First-principles data

compound, symmetry, method, calculated energy gap [eV]
Cu3TaSe2STe, #8, r²SCAN, 1.60